Simulation summary

the second transition state in the aqueous cleavage of the Si-C bond of SiF3-CH2CH2SiH3 (a cluster model of SiC or SiCO) by HF, 3 further explicit waters, etchant at 1 mol/L, associative path; at this point: Si-O forms, Si-C breaks and 2 H transfers
functional: B3LYP-D4/C-PCM
length of the Si–C bond to the leaving group: 2.052 Å
imag. freq. (abs. value): 1156 cm^-1
Si-O distance (forming bond): 2.970 Å
∠(incoming group···central atom–leaving group): 60 degrees

intermediate in the aqueous cleavage of the Si-C bond of Si(OH)2F-CH2SiH3 (a cluster model of SiC or SiCO) by F⁻ with NH4⁺, 3 further explicit waters, etchant at 1 mol/L, its parts already together, associative path; at this point: adduct
functional: B3LYP-D4/C-PCM
length of the Si–C bond to the leaving group: 1.874 Å

intermediate in the aqueous cleavage of the Si-C bond of Si(OH)F2-CH3 (a cluster model of a low-k organosilicate) by water (helped by ethylenediamine), 3 further explicit waters, etchant at 1 mol/L, associative path; at this point: adduct
functional: B3LYP-D4/C-PCM
length of the Si–C bond to the leaving group: 1.874 Å

third transition state in the aqueous oxidation of the Si-C bond of SiF3-CH2SiH3 (a cluster model of SiC or SiCO) by HO2⁻, 3 further explicit waters, etchant at 1 mol/L, multistep oxidation; at this point: C-O forms, Si-C breaks, O-O breaks and H transfer
functional: B3LYP-D4/C-PCM
length of the Si–C bond to the leaving group: 2.018 Å
imag. freq. (abs. value): 540 cm^-1

first transition state in the aqueous cleavage of the Si-C bond of SiF3-C2H5 (a cluster model of a low-k film, as made or after a plasma) by HF2⁻, 3 further explicit waters, etchant at 1 mol/L, associative path; at this point: Si-F forms
functional: B3LYP-D4/C-PCM
length of the Si–C bond to the leaving group: 1.841 Å
imag. freq. (abs. value): 84 cm^-1
Si-F distance (forming bond): 2.358 Å
∠(incoming group···central atom–leaving group): 85 degrees

aqueous SiF3-CH=CH2, before any attack on the bond shown by the dash
functional: B3LYP-D4/C-PCM
length of the Si–C bond to the leaving group: 1.812 Å

first transition state in the aqueous cleavage of the Si-C bond of SiF3-CH2SiH3 (a cluster model of SiC or SiCO) by H3PO4, 3 further explicit waters, etchant at 1 mol/L, associative path; at this point: 2 Si-O bonds form
functional: B3LYP-D4/C-PCM
length of the Si–C bond to the leaving group: 1.874 Å
imag. freq. (abs. value): 82 cm^-1

the transition state of the gas-phase ligand exchange PtH2(MeCp)(CH3) + SiH4 → PtH3(MeCp) + SiH3CH3, singlet path
functional: ωB97X-D3(BJ)
Si-C distance (forming bond): 2.13 Å
forming-bond Si-C Mayer BO: 0.66

vapor-phase exchange reaction of Si(CH3)3(N(CH3)2) with GeH4 producing SiH(CH3)2(N(CH3)2) and GeH3CH3
functional: ωB97X-D3(BJ)
first reactant's reacting Si–C bond length: 1.87 Å
MBO(Si–C) for the reacting bond in the first reactant: 1.13
Hirshfeld charge q_Si in reactant 1: 0.41 e
length of the reacting Ge–H bond in the second reactant: 1.53 Å
Mayer's bond order for the reacting germanium-hydrogen bond in the second-listed reactant: 0.96
q(Ge) (Hirshfeld, second reactant): 0.24 e

transition state of the gas-phase protolysis Si(CH3)2(N(CH3)2)(OCH3) + CH3OH → Si(CH3)(N(CH3)2)(OCH3)2 + CH4, on the S = 0 spin surface
functional: ωB97X-D3(BJ)
length of the Si-C bond being cleaved: 2.24 Å
bond order (Mayer) of the Si–C bond undergoing cleavage: 0.69
length of the H-O bond being cleaved: 1.09 Å
bond order (Mayer) of the H–O bond undergoing cleavage: 0.60
Si-O distance (forming bond): 1.88 Å
forming-bond Si-O Mayer BO: 0.61

transition state for the insertion reaction Si(CH3)4 + GeH2 → CH3GeH2Si(CH3)2CH3 in the gas phase, on the S = 0 spin surface
functional: ωB97X-D3(BJ)
length of the Si-C bond being cleaved: 2.25 Å
bond order (Mayer) of the Si–C bond undergoing cleavage: 0.53
Si-Ge distance (forming bond): 2.45 Å
forming-bond Si-Ge Mayer BO: 0.69
Ge-C distance (forming bond): 2.25 Å
forming-bond Ge-C Mayer BO: 0.60